DFT results

Compound	Space group	Functional	Remark	Result	measured
Cs-Ag-Bi compound Cs3Ag3Bi2	No. 64	r2SCAN meta-GGA	with spin-orbit coupling	decomposition energy (negative if stable) 58 meV atom⁻¹	-
magnesium telluride	No. 109	r²SCAN+rVV10	-	heat of formation -0.62 eV/atom	MgTe (wurtzite, P63mc): formation enthalpy = -209.3 kJ/mol (298 K)